Within r2SCAN shifted to the HSE06 gap, triclinic Cu3ZnV4O14 in P1, no. 1 is found to have a static refractive index n(0) of 2.05, a high-frequency relative permittivity of 4.21, an index of refraction at 589 nm of 2.12, an optical birefringence (λ → ∞) of 0.210, an optical birefringence at 589 nm of 0.237 and an Abbe number of 20. Within r²SCAN, orthorhombic La3Pd in Pnma, no. 62 is found to have a ρλ figure of merit along the worst transport axis of 33.5 ×10⁻¹⁶ Ω m². Within r2SCAN+rVV10, monoclinic Ag2BiAsTe4 in P2/m, no. 10 is found to have a DOS(EF) (with SOC) of 0.20 per eV per atom. monoclinic C12H20Cl2N2O2Pd in P21, no. 4 was studied in r2SCAN+rVV10, where its occupation n_2p per N atom equals 3.5, its DOS-weighted average of E − E_VBM over occupied N 2p states equals -4.99 eV, its occupation n_1s per H atom equals 0.7, its DOS-weighted average of E − E_VBM over occupied H 1s states equals -4.90 eV, its occupation n_4d per Pd atom equals 8.7 and its DOS-weighted average of E − E_VBM over occupied Pd 4d states equals -1.62 eV. monoclinic In6Se7 in P21/m, no. 11 was studied in r2SCAN+rVV10, where its B/G equals 1.97, its longitudinal sound velocity equals 3.39 km s⁻¹, its S-wave velocity VS equals 1.87 km s⁻¹, its mean sound velocity vm equals 2.08 km s⁻¹, its Debye temperature equals 210 K and its minimum lattice contribution to the thermal conductivity equals 0.46 W/(m K). Within r²SCAN, tetragonal Er5Pt2Bi in I4/mcm, no. 140 is found to have an Im ε_inter at ħω = 3 eV of 10 and an Im ε_inter at ħω = 5 eV of 8.4. Within r2SCAN+rVV10, monoclinic (NH4)2SrFe(CN)6·2H2O in C2/c, no. 15 is found to have a conduction-band effective mass of 3.60 m0. Within r2SCAN+rVV10, triclinic C14H20Cl2N4O4 in P-1, no. 2 is found to have a VB1–VB2 splitting of 0.46 eV. Within r2SCAN+rVV10, orthorhombic La5Pt2N2 in Ima2, no. 46 is found to have an average La Bader charge of 1.51 e, an average Pt Bader charge of -1.99 e and an average N Bader charge of -1.79 e. monoclinic ordered TiBr1.5Cl1.5 in Pm, no. 6 was studied in r2SCAN+U+rVV10, where its largest spin magnetic moment in an atom-centered sphere equals 0.75 μB and its energy of the lowest competing magnetic order relative to the lowest altermagnetic order equals -0.2 meV per magnetic atom. Within r2SCAN+U, triclinic FeTiO3 in P1, no. 1 is found to have a second-order elastic constant C44 of 55.7 GPa, a second-order elastic constant C55 of 52.4 GPa, a second-order elastic constant C66 of 76.7 GPa, a second-order elastic constant C14 of 7.6 GPa, a second-order elastic constant C15 of -9.7 GPa and a second-order elastic constant C16 of 7.7 GPa. Within r2SCAN+rVV10, orthorhombic ordered Cs0.2K0.8I in Immm, no. 71 is found to have a V/N of 45.8 Å3/atom. monoclinic BaTe3O7 in P21/c, no. 14 was studied in r²SCAN, where its G equals 19.7 GPa, its Young's modulus E equals 50.4 GPa, its Poisson's ratio σ equals 0.28, its density equals 5.73 g/cc, its K equals 36.6 GPa and its universal anisotropic index equals 0.61. tetragonal ordered Ta1.5Nb0.5Mn in P4/mmm, no. 123 was studied in r²SCAN, where its real permittivity ε′ at 633 nm equals 2.9 and its ε2 at 633 nm equals 28. Within r2SCAN+U shifted to the HSE06 gap, monoclinic MnGa2F6 in C2/c, no. 15 is found to have a threshold energy for direct absorption of 1 per micrometer of 5.50 eV, a calculated energy difference ΔE (absorption onset minus band gap) of 0.12 eV, a threshold energy for direct absorption of 10 per micrometer of 5.97 eV, an α_direct at λ = 589 nm of 0.00 per μm and a theoretical maximum power conversion efficiency of a 0.5 μm thick solar cell from direct absorption of 0.0 %. Within r²SCAN, tetragonal TaNi2Au in I-4m2, no. 119 is found to have a DOS(EF) (with SOC) of 0.71 per eV per atom.